Calculated properties

When an Y2C3N6(01-12) slab [R-3c] (terminated by N over C) is calculated with DFT (r2SCAN), the outward displacement of the outermost N atoms relative to the slab centre is -0.15 Å.